First-principles data

Crystal  Symmetry  Theory  Mean atomic volume [A^3/atom]
K2MgSnS4  I-42m  r2SCAN meta-GGA  25.1
Ca₂CdHgGe₂  P4̄m2, #115  PET-OMat-S (machine-learned potential)  24.5